| compound | symmetry | functional | remark | result |
|---|---|---|---|---|
| NbTc | Pm-3m | DFT-PBE | - | D_calc 9.80 g cm⁻³; formation energy ΔE_cp relative to the most competing phases -220 meV/atom; E_coh 7.30 eV/atom; N(E_F) 0.31 per eV per atom |
| MgPtSi(101) surface | Pnma, No. 62 | RPBE | - | DFT (RPBE) adsorption energy for H* -0.03 eV; RPBE-calculated adsorption energy E_ads for CO -0.77 eV; energy of adsorption of H minus that of CO using the Hammer–Hansen–Nørskov revised PBE (RPBE) functional 0.75 eV |
| InP-on-In2PAs stack (In2PAs strain +1.5%, cation-first sequence) | - | VASP (PBE) | positive if it keeps its carrier in the second material | ΔE_v 0.117 eV; conduction band discontinuity 0.245 eV |
| HfCoSn | P-62m, No. 189 | DFT-r2SCAN | - | mean atomic volume 17.2 Å³ per atom |
| SmNiPdP2(103) surface | I-4m2, No. 119 | RPBE | - | DFT (RPBE) adsorption energy for C* 3.05 eV; RPBE-calculated adsorption energy E_ads for CH3 0.54 eV; energy of adsorption of C minus that of CH3 using the Hammer–Hansen–Nørskov revised PBE (RPBE) functional 2.51 eV |
| KAg3Br4 | Pm-3m, No. 221 | r2SCAN+rVV10 | - | net magnetic moment μ 0.00 μB per atom |
| Sr4TiTe2O12 | P4/m, No. 83 | DFT-r2SCAN | - | D_calc 5.66 g cm⁻³; formation energy ΔE_cp relative to the most competing phases 38 meV/atom; E_coh 5.13 eV/atom |
| AuAs4 | P21/c | DFT-r2SCAN | - | formation enthalpy 0.02 eV/atom |
| MgO/MnO/Ag(100) at −0.3% strain | - | VASP (PBE+U) | - | φ 3.66 eV; ΔE_ord 8.8 meV; stress in the film -4.95 N/m; work of separation 0.470 J/m² |
| KGeI3 | R-3 | optB86b-vdW | - | mean atomic volume 41.5 Å³ per atom |
| 10^17.9 cm⁻³ Si in AlGaN with 32% Al, grown at 1050 °C and Δμ(N) = −0.5 eV | - | Our DFT code (r2SCAN, Freysoldt) | - | base-10 logarithm of the conduction-band electron density in cm⁻³ 17.74; log10 of the cation vacancy concentration in cm⁻³, including vacancies in complexes 9.818; donor supersaturation -0.319 eV |
| NdRu3B2(10-10) surface | P6/mmm, No. 191 | RPBE | - | DFT (RPBE) adsorption energy for N* -1.40 eV |